Calculated properties

When an O atom (neighbours Ga at 1.85 Å (which has 4 O), Zn at 2.04 Å (5 O), In at 2.10 Å (6 O); 3.09 Å from the defect) at an O vacancy holding one H (charge -1; as H on metal; the missing O was bonded to 2 In, 1 Ga and 1 Zn; nearest metals Zn at 1.6 Å, In at 2.0 Å, In at 2.7 Å, Ga at 3.3 Å and Zn at 3.4 Å) in amorphous InGaZnO4 of low density (5.53 g/cm³) is calculated with r²SCAN (remark: not checked against measurements; a learned potential made the glass; metals trap two of the electrons, and in HSE06 such forms are almost never as stable as charge +1; includes a lasting rearrangement of the glass; without the cell's charged background, about 0.2 eV higher per unit of positive charge; with the core hole its sign may differ), the O 1s binding energy shift in the initial-state approximation, relative to the O mean in the pristine film is -0.98 eV and the initial-state O 1s core-level shift (CLS) from the same atom's binding energy in the pristine structure is -1.16 eV.
We ran r²SCAN on an O atom (bonded to 2 In, 1 Ga and 1 Zn; 3.21 Å from the defect) at an O vacancy holding one H (charge -1; as H on metal; the missing O was bonded to 3 In; nearest metals In at 1.4 Å, In at 2.1 Å, In at 2.3 Å, Zn at 2.9 Å and Zn at 3.3 Å) in amorphous multicomponent oxide with In, Ga and Zn cations in a mole ratio of 4:2:3 (remark: not checked against measurements; a learned potential made the glass; it may ionize in a larger cell; metals trap two of the electrons, and in HSE06 such forms are almost never as stable as charge +1; without the cell's charged background, about 0.2 eV higher per unit of positive charge; with the core hole its sign may differ) and found that its O 1s binding energy shift in the initial-state approximation, relative to the O mean in the pristine film is 0.20 eV and its initial-state O 1s core-level shift (CLS) from the same atom's binding energy in the pristine structure is -0.08 eV.